crystal, space group, case, functional, average voltage for complete sodium deintercalation [V]
NaLaNiRuO6, R3, element: Na, r2SCAN+U, 4.25